First-principles data

At the PET-OMat-S (machine-learned potential) level, orthorhombic RuIr<sub>2</sub>NiSi<sub>8</sub> (Cmmm, no. 65) shows a V/N of 15.0 Å³ per atom.
According to PW91, orthorhombic VCoAg (100) (Imm2, no. 44) (5.9 Å film) (remark: doubtful) has a mean density of states in a window of roughly ±0.2 eV centred on E<sub>F</sub> of 1.511 states/eV per atom.
According to r²SCAN, Li4S3O (P3m1) has a hole conductivity effective mass (directional harmonic mean) of 1.349 mₑ.
At the PBE+D3 level, arsenic replacing antimony (As<sub>Sb</sub>) in trigonal AgSbI<sub>4</sub> (P3m1, no. 156) (1 in 4) (remark: doubtful: the average over energy may be far from the value at the Fermi level itself, and can even change the other way) shows a mean density of states in a window of roughly ±0.4 eV centred on E<sub>F</sub> of 0.479 states/eV per atom.
At the PET-MAD-S 1.6 (machine-learned potential) level, a neutral Cu interstitial in SnGeSi8 (R3m) (30-atom cell, from the pure elements) shows a formation enthalpy of 1.64 eV.
At the DFT-LDA level, a two-dimensional crystal of tetragonal Bi<sub>2</sub>OS<sub>2</sub> (P4/nmm, no. 129) (2 layers) shows an electron affinity χ of 4.64 eV.
At the r²SCAN level, Hf5CN4 (I4/m) shows a V/N of 11.7 Å³ per atom.
According to rSCAN, the (100) surface of Ga5P2As3 (Imm2) (7.9 Å film) has a VBM depth below vacuum of 5.41 eV.
According to PET-OMat-S (machine-learned potential), Cu substituting for Zn in MgZnSe2 (P3m1) (1 in 9) has a ΔE<sub>sub</sub> of 1.29 eV.
At the HSE06@PBE level, tetragonal Ga<sub>2</sub>AlP<sub>2</sub>Sb (100) (I-4m2, no. 119) (8.1 Å film) shows an electron affinity χ of 3.80 eV.
At the DFT-LDA level, antimony on a lattice site (Sb<sub>Si</sub>) in beta-tin Si (I4<sub>1</sub>/amd, no. 141) (1 in 48) shows a mean density of states in a window of roughly ±0.4 eV centred on E<sub>F</sub> of 0.383 states/eV per atom.
According to PBE+D3(BJ), a two-dimensional crystal of rhombohedral Sc<sub>2</sub>Te<sub>3</sub> (R-3m, no. 166) (3 layers) has a cleavage energy E<sub>cl</sub> of 0.44 J/m2.